Calculated properties

Calculations on HgXe7I8F56 (11-1) (C2/m) with r2SCAN+rVV10 yield a surface energy γ of 0.19 J/m². With DFT (r2SCAN), we obtain for HgHf4N3 (0001) (P63/mmc) a surface energy γ of 1.70 J/m².